Calculated properties

optB86b-vdW gives hafnium telluride (Hf2Te) (space group P63/mmc, #194) a net magnetic moment of 0.00 μB per atom. r²SCAN+rVV10 gives BiO2 (space group C2/c) a lattice thermal conductivity in its best direction at 300 K by the Boltzmann equation in r2SCAN of 6.58 W/(m K). r²SCAN gives Re2SbO6 (space group C2/c) a redness a* less yellowness b* of 10. r²SCAN+rVV10 with the gap of HSE06, with independent particles gives Sb2AsS2 (space group C2/m, #12) a film's extinction coefficient k at 193 nm of 2.43 and a film's refractive index n at 193 nm of 1.27. r²SCAN predicts that Zr2Zn (space group I4/mmm) has a bulk modulus of 103 GPa. Meep, on r²SCAN+U gives rhombohedral BFO (space group R3c, #161) (gap: own, wavelength: 365, period: 100, width: 30, height: 150) a wire-grid extinction ratio at 365 nm of 11.3 dB and a wire-grid transmittance at 365 nm of 79 %. r²SCAN predicts that Li7TaO6 (space group P1) has a volume of 8.9 Å³ per atom. G₀W₀@r²SCAN predicts that TiS (space group P-6m2) has a lifetime of electrons at 2 eV by G0W0 of 5.4 fs, an inelastic mean free path of electrons at 2 eV by G0W0 of 1.4 nm, an inelastic mean free path of electrons at 5 eV by G0W0 of 0.6 nm, a lifetime of holes at 2 eV by G0W0 of 3.6 fs and an inelastic mean free path of holes at 2 eV by G0W0 of 1.54 nm. r²SCAN gives the (211) surface of Hf3Si2 (space group P4/mbm) a work function of 3.85 eV. r²SCAN gives intermetallic Sr3Ag4Ga4 (112) (space group Immm, #71) (remark: perhaps lowered by a distortion) a surface energy of 0.76 J/m². r²SCAN predicts that lanthanum molybdenum nitride (LaMoN3) (space group C2/c, #15) has a bulk modulus of 92 GPa. r²SCAN+rVV10 predicts that Hg2CdZnS4 (space group I-42m) has a shear modulus of 18 GPa and a Young's modulus of 48 GPa. r²SCAN+U gives radium nickel sulfide (RaNiS2) (space group Cmcm, #63) a shear modulus of 24 GPa and a Young's modulus of 61 GPa. r²SCAN gives 3C-germanium carbide (210) a surface energy of 2.56 J/m². r²SCAN+rVV10 gives ZrTe3 (space group P21/m) a plasma frequency along a of 5.23 eV, a plasma frequency along b of 2.31 eV, a plasma frequency along c of 1.03 eV and a highest plasma frequency of any direction of 5.23 eV. r²SCAN+rVV10 gives zirconium cadmium oxide (Zr3Cd2O) (space group P4132, #213) (remark: the magnetic order is undecided) a largest atomic moment of 0.09 μB, a magnetisation of 0.07 T, a size of the spin polarisation at Fermi level of 4 % and a lead of parallel spins over the best other order of 3 meV per magnetic atom.